Calculated properties

IrPdO₄ (P2/m) | r²SCAN | bulk modulus 198 GPa
TlRb₇Te₄ (R3̄m) | r²SCAN | magnetization M 0.00 μB per atom
Zn₆RhRu (Fm3̄m) | r²SCAN | computed energy band gap 0.00 eV
Cu₂NiSr₃ (C2/m), (100) surface plane, treated as non-magnetic | r²SCAN | surface energy 0.33 J m⁻²
SnGeTe₂ (P2₁/c) | r2SCAN+rVV10 | volume 30.3 Å³ per atom
Al₄Ni₃CoMn₈ (P4̄3m) | r²SCAN | volume 12.8 Å³ per atom
SrLaMgSbO6 (P21) | r²SCAN | shear modulus 81 GPa | modulus of elasticity 205 GPa
CdMgTe₂ (I4̄2d) | HSE06 with spin-orbit coupling where it matters, at 300 K | m*_DOS,h (HSE06) 1.04 m0
ZnGeWO₆ (P312) | r²SCAN | shear modulus 59 GPa | modulus of elasticity 157 GPa
cubic Hf3N4 (I-43d), (110) surface | r²SCAN | surface energy 2.37 J m⁻²
AgBa₂LiTe₂F₂ (P4̄m2) | HSE | computed energy band gap 2.91 eV
Sn₆HgAs₁₈ (R3̄m) | r2SCAN+rVV10 | magnetization M 0.00 μB per atom
Y₃AsS₃ (Pm3̄m) | r²SCAN | magnetization M 0.00 μB per atom
Nb₃CuO₈ (Cmcm) | r²SCAN | density ρ 3.93 g/cc | ΔE vs. competing phases 53 meV per atom | cohesive energy 6.37 eV atom⁻¹
ZnTe₂ (P4̄2₁m) | r2SCAN+rVV10 | ΔH_f -0.29 eV atom⁻¹
Al₆Ni₉Si₁₀ (R3m) | r²SCAN | bulk modulus 165 GPa